Calculated properties

formula  symmetry  method  result
ThCdAsN  R-3m  DFT-r2SCAN  6d-projected electron count per Th site in the occupied bands 1.8; thorium 6d band centre (filled states only, valence band top at zero) -3.06 eV; 5f-projected electron count per Th site in the occupied bands 0.6; thorium 5f band centre (filled states only, valence band top at zero) -1.96 eV; 4d-projected electron count per Cd site in the occupied bands 10; cadmium 4d band centre (filled states only, valence band top at zero) -8.98 eV
cubic Bi4Au3O12  Im-3  DFT-r2SCAN  6s-projected electron count per Bi site in the occupied bands 1.6; bismuth 6s band centre (filled states only, Fermi level at zero) -8.80 eV; 6p-projected electron count per Bi site in the occupied bands 1.2; bismuth 6p band centre (filled states only, Fermi level at zero) -4.73 eV; 5d-projected electron count per Au site in the occupied bands 8.8; gold 5d band centre (filled states only, Fermi level at zero) -4.40 eV